{"formula": "hafnium(IV) oxide", "sg": "No. 29", "case": "Sc(Hf)-Al(Hf) associate, charge -1, spin 1/2, about C1 symmetry, nucleus: O with 1 Sc at 2.04 Å and 2 Hf at 2.09 to 2.15 Å, 2.81 Å from the atom with the most spin", "xc": "r²SCAN on HSE06 geometries", "remark": "this charge is never the stable one; the electron may be partly the host's own", "electric quadrupole interaction constant eQV_zz/h of O-17 [MHz]": 1.47, "∫(ρ↑ − ρ↓) dV over the atom's Voronoi cell [electrons]": 0.043}
{"formula": "monoclinic ZrO2", "sg": "P21/c", "case": "Ir on Zr's site, charge +2, spin 3/2, about C1 symmetry, nucleus: O with 1 Ir at 1.87 Å and 2 Zr at 2.34 to 2.40 Å, 1.87 Å from the atom with the most spin", "xc": "r²SCAN on HSE06 geometries", "electric quadrupole interaction constant eQV_zz/h of O-17 [MHz]": -4.80, "∫(ρ↑ − ρ↓) dV over the atom's Voronoi cell [electrons]": 0.390}
{"formula": "alpha-aluminum(III) oxide", "sg": "No. 167", "case": "La(Al)-Ga(Al) associate, charge +2, spin 1, about C1 symmetry, nucleus: O with 3 Al at 1.87 to 1.99 Å, with the most spin", "xc": "r²SCAN on HSE06 geometries", "electric quadrupole interaction constant eQV_zz/h of O-17 [MHz]": -8.36, "∫(ρ↑ − ρ↓) dV over the atom's Voronoi cell [electrons]": 0.537}